DFT results

substitutional B on the Ni site in amorphous Ni₆₀Nb₄₀, average over sites
functional: r2SCAN
remark: this method missed its lab check; a learned potential made the glass; some hops differ from the host atom's; only 2 sites gave a value; sites were chosen for an easy hop of the host's atom
vacancy-hop activation energy relative to Ni self-diffusion (migration barrier difference minus binding energy): 0.01 eV